Simulation summary

Q: What does r²SCAN+rVV10 give for CHF$_{3}$ adsorbed on hydroxylated hexagonal La$_{2}$O$_{3}$(0001) with 10.0 OH per nm² (molecular adsorption, coverage 0.83 nm⁻²) (remark: one of several forms of this termination; the surface is metastable, as it has a lower form)?
A: The net Bader charge on the adsorbate is -0.05 e and the vacuum level shift on adsorption is 0.32 eV.

Q: What does HSE06 on r²SCAN geometries give for an O atom (bonded to 1 In and 2 Ga; 2.80 Å from the defect) at an O vacancy (charge +2; the missing O was bonded to 1 In, 2 Ga and 1 Zn; nearest metals Ga at 2.3 Å, In at 2.4 Å, Ga at 2.5 Å, Ga at 2.8 Å and Zn at 2.9 Å) in InGaZnO$_{4}$ (amorphous) (remark: such values missed their lab check; a learned potential made the glass)?
A: The quadrupole coupling C_Q of ¹⁷O is 6.04 MHz.

Task: estimate the transition-state theory on r²SCAN+rVV10 result for the reaction MoO2Br* + H2 → MoHO2* + HBr on methylated a-SiO$_{2}$ (SiOCH model, 2.8 Si-CH$_{3}$/nm², 1.4 OH/nm²) after the reaction O-H* + MoO$_{2}$Br$_{2}$ → O-MoO$_{2}$Br* + HBr (1.45 nm² periodic slab, gas held at 10 Pa) (remark: not checked against measurements; one patch of a glass that a learned potential made; the slab may have a lower form).
Answer: log10 of the net rate per site in s⁻¹, ignoring competing reactions (150 °C) -14.7, log10 of the net rate per site in s⁻¹, ignoring competing reactions (250 °C) -11.4, log10 of the net rate per site in s⁻¹, ignoring competing reactions (350 °C) -9.2 and log10 of the net rate per site in s⁻¹, ignoring competing reactions (450 °C) -7.6

Task: estimate the HSE06 on r²SCAN geometries result for a Ga atom (bonded to 4 O; 2.19 Å from the defect) at interstitial H (charge -1; as a hydroxyl; nearest metals Ga at 2.2 Å, Zn at 2.2 Å, Ga at 2.5 Å, Zn at 2.6 Å and In at 3.1 Å) in a-In–Ga–Zn–O with cation ratio In:Ga:Zn = 4:2:3 (remark: such values missed their lab check; a learned potential made the glass; metals trap two of the electrons, and in HSE06 such forms are almost never as stable as charge +1; includes a lasting rearrangement of the glass).
Answer: quadrupole coupling C_Q of ⁷¹Ga 13.0 MHz